DFT results

Compound & Symmetry & Method & Remark & Result \\
\hline
SrSb₃O₆ & R-3 & GGA-PBEsol & - & magnetization M 0.00 μ_B/atom \\
CuPt-ordered GaAlAs₂ & - & r²SCAN & - & theoretical density 4.48 g/cm³; decomposition energy ΔEd (compound minus competing phases) 3 meV/atom; cohesive energy of the solid 3.58 eV/atom \\
CsBa2Bi2O7 & I4mm & Meep, on r2SCAN & - & WGP extinction ratio at 365 nm 5.3 dB; transmission of the wire grid at 365 nm 79 % \\
Y₄CuI₅ & C2/m & HSE06 & - & atomic volume 34.0 Å³/atom \\
CuGeAsTe & Pca2₁ & HSE06 & - & E_f -0.12 eV/atom \\
Mn2Co4GaGe & R-3m & r²SCAN & - & largest site-resolved magnetic moment 3.05 μ_B; volume magnetization μ0M 1.18 T; abs(P(EF)) 56 %; energetic preference for ferromagnetism over the lowest-lying alternative ordering 88 meV per magnetic atom \\
Al₂GeSe & I-42d & G0W0 with the Wannier-Mott model (from r2SCAN) & estimated for the indirect exciton, with the direct one at 2.26 eV, and with the binding by the Wannier-Mott model & calculated optical bandgap at the G0W0/BSE level 2.07 eV \\
YTa3O9 & P21/m & G0W0 with spin-orbit coupling & - & calculated electronic band gap 5.20 eV \\
rock-salt magnesium monosulfide & Fm-3m & HSE06 & - & calculated smallest valence-to-conduction band separation at the same k-point 4.89 eV \\
NbVO₄ & C2/m & r2SCAN+U & - & bulk elastic modulus 178 GPa \\
Ba2U2O7 & Imma & r2SCAN with the gap of HSE06, with independent particles & - & film k at 193 nm 0.51; 193 nm refractive index (RI) of the film 2.65 \\
LiSn₄S₈ & R-3m & r2SCAN+rVV10 & - & atomic volume 22.4 Å³/atom \\